First-principles data

At the HSE06 level, Cr₂WCo₅ (Cmmm) (remark: doubtful: the cell isn't fully relaxed) shows a density of states within about 0.2 eV of the Fermi level of 0.270 states/eV per atom, a spin polarisation near the Fermi level of -9.57 % and a largest spin moment on one atom of 3.022 μB. At the N12 level, AlZrSc5Sn (Amm2) shows a density of states within about 0.2 eV of the Fermi level of 1.667 states/eV per atom. At the r2SCAN level, Ti₅Co₄Al (P4/mmm) shows a density of states within about 0.2 eV of the Fermi level of 0.577 states/eV per atom, a spin polarisation near the Fermi level of 64.81 % and a largest spin moment on one atom of 1.473 μB. At the r2SCAN level, tetragonal perovskite monostrontium ruthenate (I4/mcm) (+1.2% biaxial strain in the (100) plane) shows a density of states within about 0.2 eV of the Fermi level of 0.263 states/eV per atom, a spin polarisation near the Fermi level of -79.62 %, a largest spin moment on one atom of 1.453 μB, an energy relative to the unstrained cell of 3.011 meV/atom and a mean in-plane stress, positive in tension of 3.595 GPa. Experimentally, unstrained SrRuO3 (perovskite, Pnma) has an ordered moment of 1.4 μB (for Ru, neutron diffraction). At the r2SCAN+SOC level, Ti2Nb2Cu3 (P3m1) shows a density of states within about 0.2 eV of the Fermi level of 1.050 states/eV per atom. At the optB86b-vdW level, Ag₄Bi (C2/m) shows a density of states within about 0.2 eV of the Fermi level of 0.262 states/eV per atom. According to WC, TiMoCN (P4/mmm) (on the lattice of TiZrCN) has a density of states within about 0.2 eV of the Fermi level of 0.627 states/eV per atom and a mean Fermi velocity of 5.213 10⁵ m/s. At the HSE06 level, NbPt3 (Pmmn) shows a density of states within about 0.2 eV of the Fermi level of 0.387 states/eV per atom.